compound & theory & interface energy E$_{int}$ [J m⁻²] \\
\hline
GaSb(110)/Lu interface & r²SCAN & -2.07 \\
AlN(000-1)/NbPtSi interface & r²SCAN & 2.50 \\
InAlAs$_{2}$(001)/TaC interface & r²SCAN & 1.32 \\
InGaP$_{2}$(001)/VH$_{2}$ interface & r²SCAN & 0.77 \\